{"formula": "Mo3N2", "sg": "R-3c", "xc": "PET-OMAD-S (machine-learned potential)", "bulk modulus [GPa]": 304}
{"formula": "Co7Cu3", "sg": "P3m1", "xc": "EAM (force field)", "bulk modulus [GPa]": 159}
{"formula": "LaYFe2CGe2", "sg": "Cm", "xc": "DFT-r2SCAN", "bulk modulus [GPa]": 103}
{"formula": "BaTiV2O8", "sg": "P-3m1", "xc": "SevenNet-0 (machine-learned potential)", "bulk modulus [GPa]": 61}
{"formula": "Pd5Au", "sg": "Cmmm", "xc": "EAM (force field)", "bulk modulus [GPa]": 185}
{"formula": "HgZn2S3", "sg": "P21", "xc": "PET-OMat-S (machine-learned potential)", "bulk modulus [GPa]": 61}
{"formula": "Sr4Pt2Pd", "sg": "R-3m", "xc": "DFT-PBEsol", "bulk modulus [GPa]": 46}
{"formula": "YScPd2Ga2", "sg": "P-3m1", "xc": "PET-OMAD-S (machine-learned potential)", "bulk modulus [GPa]": 98}